Computed values

W2S3 [P21/m], +0.5% biaxial strain in the (001) plane by MVS => calculated band gap 0.00 eV
LiLaSe2 [R-3m] by sX-LDA => calculated band gap 1.83 eV
LaInGeN₂O₂ [P3m1], fixed LaYGeN₂O₂ cell by DFT (PBEsol) => calculated band gap 0.75 eV
TaPt6Sn [P4/mmm], -4.5% biaxial strain in the (001) plane by LAK => calculated band gap 0.00 eV
In3Ga4BP8 [P3m1] by hybrid DFT (HSE06) => calculated band gap 0.42 eV
CoIr₃ [Pm3̄m], (001) biaxial strain, ε = -1.2% by vdW-DF-C09 => calculated band gap 0.00 eV
ScBiO₄ [Cmmm], at a pressure of 4 GPa by DFT (r2SCAN) => calculated band gap 0.88 eV
SrLaAgSe₃ [C2/m], +1.5% equibiaxial strain in (010), other strain components zero by hybrid DFT (HSE06) => calculated band gap 1.79 eV